transition-state theory on ωB97M-V//r2SCAN+rVV10 gives the reaction [C4H7O2]* + Hf(NMe2)4 → NMe2* + [C4H7O2]Hf(NMe2)3* (Hf(NMe2)4 = tetrakis(dimethylamido)hafnium) at a full inhibitor layer of butanoic acid (bound by nPrCOOH + OH* → C4H7O2* + H2O; 5.0 per nm²), less one molecule per cell, on amorphous HfO2 surface with an OH density of 6.7 nm⁻² (10 Pa gas pressure, 1.19 nm² cell) (remark: not checked against measurements; a higher saddle may lie on the way; from a constrained structure, not a true saddle; one patch of a glass that a learned potential made; with estimated vibrations) a log10 of the forward rate constant from the adsorbed state (s⁻¹) at 250 °C of -19.7.